First-principles data

body-centered cubic Ta (211) surface by r2SCAN -> surface energy 2.94 J/m^2 [expt.: Ta (bcc, Im-3m): mean surface energy = 2.9 J/m² (value for 0 K)]
Ni3Ga2Te2 (R-3m), (0001) surface, no spin by r2SCAN -> surface energy 0.10 J/m^2
YIrZn (210) surface (Pnma) by r2SCAN -> surface energy 1.26 J/m^2
CoOs3Si4 (321) surface (Im-3m) by r2SCAN -> surface energy 1.68 J/m^2
Lu2GeO5 (101) surface (C2/c) by r2SCAN -> surface energy 1.22 J/m^2
TiCoSn (F-43m), (210) surface by r2SCAN -> surface energy 1.57 J/m^2
TaN (10-11) surface (P63/mmc) by r2SCAN -> surface energy 2.51 J/m^2
LiInTe2 (100) surface (Pna21) by r2SCAN -> surface energy 0.33 J/m^2